Crystal  Symmetry  System  Theory  Remark  Result
gaseous Bi(nPr)3  -  -  PBE0-D3(BJ)  -  Bi-L bond length (L bound through C) 2.268 Å; IAO partial charge of the central Bi atom 0.66 e; net Bader charge on the Bi center 0.89 e
Fe solute at the Σ9(114)[11̄0] STGB in bcc Mo  -  one segregated atom for every 0.84 nm² of boundary  PBEsol  only its sign in r2SCAN was checked against measurements  Rice-Wang change in work of separation per solute atom, solute at its most stable site on either fracture surface (negative if embrittling) 0.45 eV
(1̄11) face of bare monoclinic ZrO₂  -  ordered monolayer of the amine C18H39N (R-NH2 → RNH2*, R = octadecyl), 4.51 molecules per square nanometre, with 2 in the computational cell  rev-vdW-DF2  not checked against measurements  monolayer formation energy per molecule from the uncoated substrate and the vapor (negative values favorable) -2.39 eV; ΔE_rxn per unit area (vs uncoated surface + gas, negative if exothermic) -10.8 eV/nm²
methylated amorphous SiO2 (a model of SiOCH), with 2.8 Si-CH3 and 1.4 OH per nm²  -  reaction O-H* + SiMe3(OMe) → O-SiMe3* + MeOH (SiMe3(OMe) = methoxytrimethylsilane), 1.45 nm² cell  optB88-vdW//r2SCAN+rVV10  r2SCAN+rVV10 missed its lab check on barriers; one patch of a glass that a learned potential made; the slab may have a lower form  energy barrier with respect to the adsorbed state 1.41 eV; transition-state energy relative to the separated reactants 0.33 eV
gas-phase dissociation TaCl4(dmae) → TaCl4 + dmae  -  dmae: 2-dimethylaminoethoxo  r2SCAN-D4//ωB97X-D3(BJ)  not checked against measurements  BDE at 0 K 4.64 eV
amorphous InGaZnO4 (cooled at 270 K/ps)  -  O atom (bonded to 1 In, 1 Ga and 2 Zn; 3.16 Å from the defect) at interstitial H (charge -1; as H on metal; nearest metals Zn at 1.6 Å, Zn at 2.0 Å, In at 2.7 Å, Ga at 2.8 Å and Zn at 3.1 Å)  HSE06 on r2SCAN geometries  such values missed their lab check; a learned potential made the glass; usually not the lowest form at this charge; includes a lasting rearrangement of the glass  ¹⁷O NMR quadrupolar coupling parameter C_Q 2.52 MHz
In-site-doped In₂O₃ (Ia-3) with [Sb]/([Sb] + [In]) = 3.12% (9.5×10²⁰ cm⁻³)  -  neutral impurity under periodic boundary conditions, site surrounded by 6 O, site-symmetry group -3, cell held at the undoped r2SCAN lattice, without spin-orbit coupling  HSE06 on r2SCAN geometries  not checked against measurements; another form is close in energy, and other methods may prefer it; its carriers just fill a band of the ordered array, and might be free in a random alloy  doping-induced valence band edge shift (aligned at the host cores) -0.065 eV; spectral weight retained by the valence band edge 94 %; Sb character of the VBM 0.1 %; EC(doped) − EC(undoped) with the host cores aligned -0.413 eV; band-unfolding weight of the CBM state 93 %; Sb-projected weight of the conduction-band edge 6.0 %
otherwise H-covered 3C-SiC(001)-2×1  -  band of the Si-C stretch of CH bonded to C and Si (mixed with the motion of the slab's own bonds; 2 modes per cell) at the reacting site after the step C2H2(g) → C2H2* (at the two atoms of one dimer (bare Si and bare Si)), 1.5 nm² cell  rev-vdW-DF2  not checked against measurements; the product may have lower forms; less sure, as it couples to atoms that were held  IR intensity per cell with the field normal to the surface 8.5 km/mol
an extra Na atom in amorphous ZrSiO4  -  Fermi level at mid-gap  r2SCAN+rVV10 on r2SCAN geometries  not checked against measurements; a learned potential made the glass  most stable charge state 1 e
pristine (110) facet of W  -  ordered monolayer of the alcohol C8H18O (R-OH → RO* + ½ H2, R = octyl), 3.54 molecules per square nanometre, with 1 in the computational cell  BEEF-vdW on rev-vdW-DF2 geometries  not checked against measurements  monolayer formation energy per molecule from the uncoated substrate and the vapor (negative values favorable) -1.73 eV; work function of the bare surface 5.05 eV
beta-Si3N4  P63/m  interstitial C, charge +1, spin 1/2, about C1 symmetry, nucleus: N with 1 C at 1.36 Å and 2 Si at 1.72 Å, 1.36 Å from the atom with the most spin  HSE06  -  spin-up minus spin-down p occupation in the atom's PAW sphere 0.024 electrons
titanium-doped tetragonal-phase ZrO₂ (P42/nmc), doping level 9.38% of cation sites  -  σ = 0, single SQS configuration, Zr₂₉Ti₃O₆₄  HSE06  not checked against measurements  minimum pseudocubic lattice parameter 5.054 Å; intermediate axis length of the pseudocubic unit cell 5.066 Å; pseudocubic long-axis length 5.229 Å
bilayer of a-HfO₂ on top of a-InGaZnO₄  -  Zn atom (bonded to 4 O at 1.87 to 2.11 Å; 4.0 Å from the defect's centre; 1.3 Å into the amorphous HfO2 from the interface) at an O vacancy with added F (charge +1; 0.8 Å into the amorphous InGaZnO4 from the interface) in a stack  PBEsol ΔSCF on HSE06 geometries  atoms' shifts narrowly missed their lab check; one small model of the interface; includes a wider rearrangement of the stack; atoms move off their sites; the band offset between the layers probably has the wrong sign  ΔEB(Zn 2p) referenced to the average line position inside the a-InGaZnO₄ layer without the defect -0.09 eV; Zn 2p binding energy shift due to initial-state effects, relative to the line averaged over the interior of the amorphous InGaZnO₄ before the defect is introduced 0.00 eV; core-hole relaxation contribution to the Zn 2p chemical shift vs. the defect-free a-InGaZnO₄ interior average -0.09 eV
gaseous SnH3(SiH3)  -  name: trihydrido(silyl)tin  binary-encounter-Bethe (BEB) theory on Hartree-Fock orbitals with an ωB97M-V threshold  not checked against measurements  total electron-impact ionization cross section at 100 eV 8.76 Å²; total electron-impact ionization cross section at 200 eV 6.35 Å²; total electron-impact ionization cross section at 500 eV 3.47 Å²; total electron-impact ionization cross section at 1000 eV 2.04 Å²
gaseous HfCl  -  name: hafnium monochloride  r2SCAN-D4//ωB97X-D3(BJ)  not checked against measurements; includes a large, rough spin-orbit shift  vertical ionization energy 6.94 eV; adiabatic IP 6.83 eV; adiabatic electron affinity 0.60 eV; anion VDE 0.74 eV
amorphous Ga-Zn mixed oxide with a molar Ga-to-Zn ratio of 1:5  -  O atom (bonded to 1 Ga and 2 Zn; 2.49 Å from the defect) at an O vacancy holding one H (charge -1; as H on metal; the missing O was bonded to 1 Ga and 3 Zn; nearest metals Zn at 1.4 Å, Zn at 1.9 Å, Zn at 2.0 Å, Ga at 2.3 Å and Zn at 3.3 Å)  r²SCAN  not checked against measurements; a learned potential made the glass; it may ionize in a larger cell; metals trap two of the electrons, and in HSE06 such forms are almost never as stable as charge +1; without the cell's charged background, about 0.2 eV higher per unit of positive charge; with the core hole its sign may differ  initial-state contribution to the O 1s binding energy shift from the average over O atoms in the defect-free film -0.55 eV; O 1s BE shift (initial state only, same atom, defective minus pristine) -0.12 eV
the gas-phase silylation TiI4 + Si2H6 → Ti(SiH3)I3 + SiH3I  -  -  transition-state theory with Eckart tunneling on CCSD(T)//ωB97X-D3(BJ)  not checked against measurements; its basis overbinds saddles with such heavy atoms, so the barrier is probably too low  base-10 logarithm of the limiting high-pressure rate constant k∞ in cm³ molecule⁻¹ s⁻¹ at 100 °C -37.2; base-10 logarithm of the limiting high-pressure rate constant k∞ in cm³ molecule⁻¹ s⁻¹ at 200 °C -32.3; base-10 logarithm of the limiting high-pressure rate constant k∞ in cm³ molecule⁻¹ s⁻¹ at 300 °C -29.1; base-10 logarithm of the limiting high-pressure rate constant k∞ in cm³ molecule⁻¹ s⁻¹ at 400 °C -26.9
SiO₂ on 4H-SiC(0001) and (000-1)  -  O atom (bonded to 1 H at 0.98 Å and 2 Si at 1.76 Å; 4.2 Å from the defect's centre; 4.3 Å into the amorphous SiO2 from the interface at the Si face (0001) of 4H-SiC) at an O vacancy (charge +2; 3.8 Å into the amorphous SiO2 from the interface at the C face (000-1) of 4H-SiC) in a stack  HSE06 ΔSCF  atoms' shifts narrowly missed their lab check; one small model of the interface; atoms move off their sites; not converged with the cell's size  O 1s core-level shift relative to the same atom in the defect-free structure 4.36 eV
anatase-phase TiO₂ with 1 Ti replaced by Zn and 2 O replaced by F in a cell of 8 formula units  -  most stable ordering identified (P4̄2m), optimized at zero stress  r2SCAN+rVV10  not checked against measurements  shortest cell length 3.802 Å; second-longest unit-cell edge 3.802 Å; lattice constant along the longest crystallographic axis 9.542 Å; volume per formula unit 34.49 Å³; max. displacement from ideal site 0.24 Å
the gas-phase dissociative ionization e⁻ + B(vinyl)Cl2 → BCl2 + C2H3⁺ + 2 e⁻  -  -  ωB97M-V//ωB97X-D3(BJ)  not checked against measurements  reaction threshold energy from thermochemistry at 0 K 13.51 eV
(1̄11) face of bare monoclinic HfO₂  -  ordered monolayer of the phosphonic acid C11H25O4P (R-PO(OH)2 → RPO3H* + H*, R = 11-hydroxyundecyl, H* on a surface anion), 2.29 molecules per square nanometre, with 1 in the computational cell  rev-vdW-DF2  this kind of calculation missed its lab check; such changes were mostly too negative; protons moved, so the layer isn't quite the equation's product  ΔΦ (vacuum level shift, no band bending) -1.34 eV
perovskite SrTiO3 with 1 La for Sr and 1 Al for Ti in 4 formula units  -  lowest arrangement found, (110) film at -2% biaxial strain, space group Pm  HSE06 on r2SCAN+rVV10 geometries  not checked against measurements; for one orientation of the dopants; its symmetry isn't settled  calculated energy gap 3.42 eV
RhSi  Pnma  randomly placed Rh vacancies, 12.0 per 100 lattice sites, or 24% of the Rh sites  PBEsol  -  mass per unit volume 6.89 g/cc; volumetric strain with respect to the ideal crystal with an equal number of sites (error bar of at least 0.5 percentage points) -5.2 %
BH₂OC(CF₃)(CHC(CF₃)(O))* → BHOC(CF₃)(CHC(CF₃)(O))* + H* on Ru(0001)  -  -  harmonic transition-state theory on RPBE//rev-vdW-DF2  DFT didn't follow the whole path  log10 of the forward rate coefficient in s⁻¹ at 200 °C 11.7; log10 of the forward rate coefficient in s⁻¹ at 300 °C 11.9; log10 of the forward rate coefficient in s⁻¹ at 400 °C 12.0; log10 of the reverse rate coefficient in s⁻¹ per surface site at 300 °C, for unit coverages of the reacting species 8.6; log10 of the reactive sticking coefficient at 300 °C -0.1
lone gold atom on a free-standing one-layer 1T-SnS₂ membrane with one missing S atom in the top face  -  relaxed adsorption geometry, approach from above  r2SCAN+rVV10  this method missed its lab check  height above the mid-plane of the sheet 1.61 Å
a free-standing (101) film of 10 cation layers cut from rutile (P42/mnm) TiO2  -  bare  r2SCAN+rVV10  not checked against measurements  ECN of cation layer 1 from each surface, averaged over the two sides 4.3; ECN of cation layer 2 from each surface, averaged over the two sides 5.8; ECN of cation layer 3 from each surface, averaged over the two sides 5.9; ECN of cation layer 4 from each surface, averaged over the two sides 6.0; ECN of cation layer 5 from each surface, averaged over the two sides 6.0
a-Al₂O₃ with a surface OH coverage of 7.2 per nm²  -  reaction O-[C3H9Si]* + MoO2Cl2 → O-MoOCl2(O[C3H9Si])* at a full inhibitor layer of (diethylamino)trimethylsilane (bound by SiMe3(NEt2) + H* → SiC3H9* + C4H11N; 2.7 per nm²), 1.11 nm² surface unit cell  optB88-vdW//r2SCAN+rVV10  not checked against measurements; one patch of a glass that a learned potential made; the slab has a lower form  transition-state energy relative to the separated reactants 0.72 eV; energy barrier with respect to the adsorbed state 1.35 eV; energy of the adsorbed products relative to the separated reactants -0.54 eV
gaseous InMe2(OAc)  -  name: (acetato)dimethylindium  ωB97X-D3(BJ)  -  zero-point energy EZP 3.345 eV
the gas-phase ligand exchange PtF6 + AlH(CH3)2 → PtHF5 + Al(CH3)2F  -  -  PW6B95-D3(BJ)//ωB97X-D3(BJ)  not checked against measurements; a species has a lower, rearranged form; strong spin-orbit coupling is left out  ΔH_rxn at 298 K -297.5 kJ/mol
alpha-AlF3  R-3c  Zr on Al's site  DD-RSH-CAM  less sure for a partly filled d or f shell; the host's gap may be too wide; this method missed its lab check  transition level ε(2−/3−) measured from the VBM 15.20 eV; transition level ε(2−/3−) measured down from the CBM 0.32 eV
diamond cubic elemental silicon  -  interstitial Au (Auᵢ), charge 0, spin 1/2, about Td symmetry, nucleus: Si with 4 Si at 2.36 Å, 7.08 Å from the atom with the most spin, mean of 4 alike  PBEsol on HSE06 geometries  this charge is never the stable one; probably depends on the cell's size; rough, as it's sensitive to the k-mesh; the isotropic part lacks core polarization  ²⁹Si isotropic hf coupling (Axx + Ayy + Azz)/3 -4.94 MHz; anisotropic part b of the silicon-29 hyperfine interaction (where A∥ = a + 2b) -0.03 MHz
coincidence interface of C54 TiSi2(001) with Ti-terminated TiN(111)  -  TiN strained -3.1% and -3.6% to fit a 7:19 ratio of surface cells at 4.2° rotation, in the setting with a shortest and c longest  r²SCAN  an idealized interface; the partner is strained, as a thick film wouldn't be; the interface was relaxed in a higher electronic state  r_min(Si–N) across the interface 3.43 Å; r_min(Si–Ti) across the interface 2.47 Å; r_min(Ti–N) across the interface 3.65 Å; shortest Ti-Ti distance across the interface 2.58 Å